formula, space group, case, theory, remark, result
PdSe6I2, P-1, "sheet, 1 layer thick", r2SCAN+D3(BJ), -, EA 4.5 eV
Al3InP2SbAs, Cm, -, HSE03, -, calculated band gap 1.4 eV
Ca3Pd2In3Ge, P-62m, -, HSE06, -, calculated band gap 0.0 eV
TaCuRb2S4(100), Fddd, slab thickness = 5.5 Å, HSE06, -, EA 3.2 eV
MgPt2Ni, I4/mmm, "(100) surface, 7.8 Å film", HSE06, -, D(E) averaged from about 0.2 eV below to about 0.2 eV above EF 0.256 states/eV per atom; maximum local spin moment 1.413 Bohr magnetons
In5GaP6, C2, "(100) surface, 18.5 Å film", r2SCAN, -, E_surf 0.7 J/m2
cesium uranate (Cs2UO4), I4/mmm, "(100) surface plane, slab thickness = 8.7 Å", PBEsol, -, calculated band gap 1.4 eV
Al4Ni2IrRu(11-20), R-3m, slab thickness = 4.1 Å, HSE06, -, work function 4.8 eV
VSCl, C2/m, "sheet, 1 layer thick", r2SCAN+D3(BJ), -, magnetization M 0.7 μ_B/atom
Co4LaCaGe4, P4/mmm, -, PET-OMat-S (machine-learned potential), -, elastic tensor component C44 67.02 GPa; polycrystalline Poisson's ratio ν (Hill average) 0.261; longitudinal wave speed cL in a polycrystal 4.990 km/s; isotropic aggregate VS 2.838 km/s; θD from the mean sound velocity 366.2 K
Ni4CoSc5(110), P4/mmm, slab thickness = 6.6 Å, r2SCAN, -, magnetization M 0.0 μ_B/atom
SnSO5, C2/c, -, r2SCAN, -, Voigt–Reuss–Hill shear modulus 30.37 GPa; E_Hill 79.18 GPa; polycrystalline Poisson's ratio ν (Hill average) 0.304; longitudinal wave speed cL in a polycrystal 5.092 km/s; isotropic aggregate VS 2.703 km/s; θD from the mean sound velocity 380.8 K
AlGa2ScN4, Amm2, "neutral Ga on the Al site (Ga_Al), 32 atoms/cell", r2SCAN, -, average outward displacement of the defect's nearest neighbors 0.053 Å; largest atomic shift in the host crystal 0.055 Å
CrTe2I, C2/m, -, HSE06+D3(BJ), -, effective mass of electrons 0.41 m0
RuV2(10-10), P-3m1, slab thickness = 10.9 Å, r2SCAN, -, D(E) averaged from about 0.2 eV below to about 0.2 eV above EF 0.854 states/eV per atom
BiAuLa, P6_3/mmc, "Ag substitutional on Au (Ag_Au), site fraction 1/12", PBEsol, -, substitution energy E_sub 0.4 eV
IrK2Cl2Br4, C2/m, -, WC, doubtful: it includes the strain energy of another functional's geometry, heat of formation -1.1 eV per atom
Pb3SSeTe, C2/m, -, HSE06, -, a-axis length 14.57 Å; b-axis lattice constant 4.408 Å; c lattice constant 12.42 Å; theoretical density 7.914 g/cm³; average nearest-neighbor distance ⟨dNN⟩ 3.024 Å; angle between the a and c axes of the conventional cell 115.2 degrees
Sc3RhCo2, P4/mmm, -, MACE-MPA-0 (machine-learned potential), -, bulk elastic modulus 127 GPa
Al6Ni3CoRu2, P3m1, "neutral Co-site vacancy (V_Co), 48 atoms/cell", r2SCAN+rVV10, -, D(E) averaged from about 0.4 eV below to about 0.4 eV above EF 0.448 states/eV per atom
RuGeSi, P4/nmm, -, BLYP, -, volume per atom 17 Å^3/atom
ordered Cd0.25Zn0.75O, R-3m, "neutral Zn-site vacancy (V_Zn) (site 1 of 2), 32-atom simulation cell, with respect to the elemental phases", SevenNet-0 (machine-learned potential), -, defect formation enthalpy ΔHf 3.9 eV
In6Au7Sb2(0001), P-3m1, slab thickness = 18.7 Å, PET-OMAD-S (machine-learned potential), -, E_surf 0.4 J/m2
Al2GaCuIr2Ti3(010), Amm2, slab thickness = 18.6 Å, r2SCAN, -, average nearest-neighbor distance ⟨dNN⟩ 2.552 Å; distance between the top and bottom atomic planes of the slab 16.89 Å; separation of the closest pair of atoms 2.469 Å
Cs3TlCd2Ti2O8, P-4, -, r2SCAN, -, strong optical absorption onset E_onset at 10 μm⁻¹ 4.086 eV; reflectance at 589 nm 11.73 %; refractive index at a wavelength of 589 nm 2.042; optical constant k at λ = 589 nm 0.000; refractive index at a wavelength of 193 nm 2.165; optical constant k at λ = 193 nm 1.071
U3O8, P-62m, "(10-10) surface, 17.6 Å film", PBEsol, -, magnetization M 0.2 μ_B/atom
Ir5TiSc4(110), P4/mmm, slab thickness = 6.5 Å, HSEsol, doubtful: it includes the strain energy of another functional's geometry, E_surf 2.3 J/m2
CoAl6Ge2, P-62m, "(10-10) surface, 23.0 Å film", SOGGA, doubtful: it includes the strain energy of another functional's geometry, E_surf 1.0 J/m2
AgCs3O, P6_3/mmc, -, HSE06, -, volume per atom 44 Å^3/atom
AlCuAgSc, F-43m, "neutral Al-site vacancy (V_Al), 32-atom simulation cell, with respect to the elemental phases", PBEsol, -, defect formation enthalpy ΔHf 2.7 eV
IrCo, I41/amd, "(001) surface, 3.7 Å film", HSE06, -, calculated band gap 0.0 eV
Cu3Pd, P6_3/mmc, -, PBEsol, -, D(E) averaged from about 0.4 eV below to about 0.4 eV above EF 0.355 states/eV per atom